First-principles data

We ran GGA-PBEsol on yttrium niobate (#13) and found that its speed of sound (shear waves, polycrystal) is 3.514 km/s and its Debye temperature from elastic constants is 510.9 K.
We ran HSE06@PBE on ZrHfBa₂O₆ (#123) and found that its calculated maximum gap around the Fermi energy is 5.183 eV and its calculated HOMO-LUMO energy gap ΔEHL is 5.183 eV.
We ran r²SCAN on the (100) surface of Nb2AsP (Imm2) (10.1 Å film) and found that its density of states within about 0.2 eV of the Fermi energy is 0.525 states/eV per atom.
When a 2D sheet of MoTaSe₄ (#59) (1L nanosheet) is calculated with PBE+D3(BJ), the work function φ is 5.4 eV.
We ran GGA-PBE on SnPb₂STe₂ (#8) (remark: doubtful: it includes the strain energy of another functional's geometry) and found that its E_f is -0.4 eV/atom.
We ran GGA-PBE on MnLaAs (#129) (remark: doubtful: it includes the strain energy of another functional's geometry) and found that its E_f is -0.6 eV/atom.
When a neutral H interstitial defect in silica (#1) (supercell of 24 atoms) is calculated with GGA-PBEsol, the M_tot per cell is 1 μ_B.
We ran MACE-MPA-0+D3(BJ) (machine-learned potential) on SnSSe (#164) and found that its V/N is 24 Å³ per atom.
We ran LAK on silicon-XII (101̄1) (d_slab = 10.5 Å, hydrogen termination) and found that its electron affinity χ is 3.6 eV.
When Ga₂InN₃ (#36) is calculated with HSE06@PBE, the calculated minimum direct band gap is 1.929 eV.
When CdMg₂O₃ (101̄0) (#164) (slab thickness = 5.4 Å) is calculated with PBE+D3 (remark: doubtful: it includes the strain energy of another functional's geometry), the surface energy σ is 2.4 J m⁻².
We ran rSCAN on the (110) surface plane of hawleyite (cadmium sulphide) (slab thickness = 16.8 Å) (remark: doubtful: it includes the strain energy of another functional's geometry) and found that its surface energy σ is 0.5 J m⁻².